Simulation summary

## Be4 Os6 Si5 in No. 69
r²SCAN results
magnetization M: 0.00 μB per atom

## F4 Lu1 Tl1 in No. 63
HSE06 results
magnetization M: 0.00 μB per atom

## Ag2Se in R-3
r²SCAN results
magnetization M: 0.00 μB per atom

## YOCl in R-3m
rev-vdW-DF2 results
magnetization M: 0.00 μB per atom